DFT results

formula & system & method & remark & result \\
\hline
gas-phase formation of MoO$_2$(NH$_2$NH)Br and HBr from MoO$_2$Br$_2$ and N$_2$H$_4$ by protonolysis & - & r2SCAN-D4//ωB97X-D3(BJ) & the same calculation in ωB97M-V missed its lab check on activation energies & TS enthalpy at 298 K relative to separated reactants (singlet pathway, step 2 of 2) -14.3 kJ mol⁻¹ \\
gas-phase reaction HN(CH3)2 + Si(OH)3(Si(OH)3) → SiH(OH)3 + Si(OH)3(N(CH3)2) & second reactant: a molecular model of an oxygen vacancy, which is an Si-Si bond; surface modeled: silica & PBE0-D3(BJ)//ωB97X-D3(BJ) & not checked against measurements & TS enthalpy at 298 K relative to separated reactants (singlet pathway, step 2 of 2) 11.9 kJ mol⁻¹ \\
gas-phase protolysis Pt(CH3)3Cp + HCl → Pt(CH3)2CpCl + CH4 & - & PW6B95-D3(BJ)//ωB97X-D3(BJ) & the same calculation in ωB97M-V missed its lab check on activation energies & TS enthalpy at 298 K relative to separated reactants (singlet pathway, step 1 of 2) 113.9 kJ mol⁻¹ \\
formation of CoH(SiH$_3$)Cl$_2$ from CoCl$_2$ and SiH$_4$ by gas-phase oxidative addition & - & PBE0-D3(BJ)//ωB97X-D3(BJ) & the same calculation in ωB97M-V missed its lab check on activation energies; a lower saddle may exist; part of the path wasn't followed, so the barrier may be higher & transition-state enthalpy at 298 K (relative to the separated reactants, sextet path) 358.9 kJ/mol \\